DFT results

## perovskite GdScO3, (111) film at 0% biaxial strain, space group P21/c
r2SCAN+rVV10 results
remark: not checked against measurements; functionals give different space groups
effective CN of Sc atoms: 6
largest deviation of Sc from its ideal lattice site: 0.00 Å
largest deviation of O from its ideal lattice site: 0.75 Å